First-principles data

Q: What does r²SCAN give for Ca4YAu5 in P4/mmm?
A: The interband ε2 (0.5 eV) is 48, the interband ε2 (0.75 eV) is 20, the interband ε2 (1 eV) is 9.2, the interband ε2 (1.25 eV) is 5.4, the interband ε2 (1.5 eV) is 4.4 and the interband ε2 (2 eV) is 3.5.